* ZrV6MnFe [Cm]: r²SCAN average bond length from Mn to its 8 closest atoms 2.542 angstrom, average bond length from Fe to its 8 closest atoms 2.552 angstrom